DFT results

Zr6Si2Al [P-62m] | r2SCAN | N(E) within ~0.2 eV of EF 1.007 states/eV per atom
ScMoSnN [P-6m2] | BEEF-vdW | N(E) within ~0.2 eV of EF 0.439 states/eV per atom
Ru2CuAl3 [P4/mmm] | HSE06 | N(E) within ~0.2 eV of EF 0.211 states/eV per atom | modulus of rigidity (Hill average) 109.8 GPa | isotropic Young's modulus in the Voigt–Reuss–Hill (VRH) scheme 273.6 GPa | single-crystal elastic constant C11 321.2 GPa | single-crystal elastic constant C12 131.3 GPa | single-crystal elastic constant C13 96.64 GPa
LaZnGa [Imm2] | HSE06 | N(E) within ~0.2 eV of EF 0.407 states/eV per atom
V3C2N [Immm] | HSE06 | N(E) within ~0.2 eV of EF 0.423 states/eV per atom
Pd [Fm-3m], +0.8% uniaxial strain along [111] | optB88-vdW | N(E) within ~0.2 eV of EF 2.312 states/eV per atom | mean carrier speed at the Fermi energy 2.779 10⁵ m/s | direction-averaged Drude plasma frequency 7.085 eV | intraband plasma energy for polarisation parallel to the basal plane 7.143 eV | ħω_p,c 6.968 eV | bulk resistivity × MFP, directional mean 4.392 10⁻¹⁶ Ω m²; vs observed: unstrained Pd (Fm-3m): plasma energy = 5.67 eV (from infrared Drude fit, optical), plasma energy = 6.5 eV (crystalline, Drude range up to 0.16 eV, damping 0.16 eV, optical), plasma energy = 5.5 eV
AgSF6 [Fm-3m] | rSCAN | N(E) within ~0.2 eV of EF 0.186 states/eV per atom
Ba2IrO4 [I4/mmm], applied [100]–[001] shear of +1.2% | PBEsol | N(E) within ~0.2 eV of EF 0.512 states/eV per atom | strain energy Es 0.290 meV atom⁻¹ | shearing stress 0.520 GPa
Ru2CuAl [P4/mmm], in the unit cell of Pt2CuAl | WC | N(E) within ~0.2 eV of EF 1.123 states/eV per atom | mean carrier speed at the Fermi energy 3.242 10⁵ m/s
TaRhNi2 [P4/mmm] | PBEsol | N(E) within ~0.2 eV of EF 0.333 states/eV per atom | mean carrier speed at the Fermi energy 2.589 10⁵ m/s | modulus of rigidity (Hill average) 127.7 GPa | isotropic Young's modulus in the Voigt–Reuss–Hill (VRH) scheme 329.2 GPa | single-crystal elastic constant C11 394.0 GPa | single-crystal elastic constant C12 215.9 GPa
Ta3W2Ni [P4/mmm] | r2SCAN | N(E) within ~0.2 eV of EF 0.972 states/eV per atom
Ti2MoNi [P4/mmm] | HSE03+SOC | N(E) within ~0.2 eV of EF 0.697 states/eV per atom
AgSn [Amm2] | PBEsol | N(E) within ~0.2 eV of EF 0.328 states/eV per atom
TaPdNi2Ge2 [P4mm] | rMS-RPBEl | N(E) within ~0.2 eV of EF 0.531 states/eV per atom | spin polarisation of the electronic states near the Fermi level -15.01 % | largest atomic spin magnetic moment 0.297 Bohr magnetons
Ca2Pd3Si [R-3m] | LDA | N(E) within ~0.2 eV of EF 0.370 states/eV per atom
Ag3Al [Pmm2], in the unit cell of Ag3In | HSE06 (remark: doubtful: the k-mesh, or the interpolation on it, may be too coarse) | N(E) within ~0.2 eV of EF 0.314 states/eV per atom
InGeTe2 [R-3m], +1.5% biaxial strain parallel to (0001) | r2SCAN | N(E) within ~0.2 eV of EF 0.407 states/eV per atom | mean carrier speed at the Fermi energy 7.582 10⁵ m/s | direction-averaged Drude plasma frequency 5.118 eV | intraband plasma energy for polarisation parallel to the basal plane 4.999 eV | ħω_p,c 5.348 eV | bulk resistivity × MFP, directional mean 16.20 10⁻¹⁶ Ω m²
Y4AsS3 [I4/mmm] | HSE06 | N(E) within ~0.2 eV of EF 0.337 states/eV per atom
Mg2ZrAu4Ge [P4/mmm], in the unit cell of Mg2ZrRh4Ge | r2SCAN+SOC | N(E) within ~0.2 eV of EF 0.391 states/eV per atom
V2CSi [Pmn21], on the lattice of Mo2CSi | BLYP | N(E) within ~0.2 eV of EF 0.616 states/eV per atom
Ti3InZn2 [P4/mmm] | vdW-DF3-opt1 | N(E) within ~0.2 eV of EF 1.080 states/eV per atom
Ti2Zn [P63/mmc], on the lattice of Ti2Al | r2SCAN (remark: doubtful: the cells may be in different spin or electronic states, so their differences needn't come from the stated change) | N(E) within ~0.2 eV of EF 0.439 states/eV per atom | direction-averaged Drude plasma frequency 1.882 eV | intraband plasma energy for polarisation parallel to the basal plane 1.775 eV | ħω_p,c 2.080 eV | bulk resistivity × MFP, directional mean 44.24 10⁻¹⁶ Ω m² | in-plane ρλ product 52.64 10⁻¹⁶ Ω m²
GaP [Fm-3m], on the lattice of InP | r2SCAN | N(E) within ~0.2 eV of EF 0.655 states/eV per atom | mean carrier speed at the Fermi energy 7.254 10⁵ m/s
MgZrRuRh [P4mm] | TM | N(E) within ~0.2 eV of EF 0.425 states/eV per atom | mean carrier speed at the Fermi energy 5.367 10⁵ m/s